DFT results

Compound; System; Functional; Remark; Initial-state O 1s binding energy relative to the average for oxygen in the defect-free film [eV]; O 1s binding energy shift in the initial-state approximation, relative to the same atom without the defect [eV]
amorphous multicomponent oxide with In, Ga and Zn cations in a mole ratio of 1:1:2; "O atom (bonded to 2 Ga and 1 Zn; 3.69 Å from the defect) at interstitial H (charge +1; as a hydroxyl; nearest metals Ga at 2.5 Å, Zn at 2.6 Å, Ga at 2.7 Å, In at 2.7 Å and In at 2.8 Å)"; DFT (r2SCAN); "not checked against measurements; a learned potential made the glass; includes a lasting rearrangement of the glass; without the cell's charged background, about 0.2 eV higher per unit of positive charge; with the core hole its sign may differ"; 0.18; 0.28
amorphous multicomponent oxide with In, Ga and Zn cations in a mole ratio of 4:2:3; "O atom (bonded to 2 In and 2 Zn; 3.08 Å from the defect) at an O vacancy with one H 3.5 Å away (charge -1; as H on metal; the missing O was bonded to 3 In and 1 Zn; the metals nearest to the vacant site are In at 1.9 Å, In at 2.2 Å, In at 2.2 Å, In at 2.4 Å and Zn at 2.9 Å)"; DFT (r2SCAN); "not checked against measurements; a learned potential made the glass; it may ionize in a larger cell; metals trap two of the electrons, and in HSE06 such forms are almost never as stable as charge +1; without the cell's charged background, about 0.2 eV higher per unit of positive charge; with the core hole its sign may differ"; 0.69; 0.33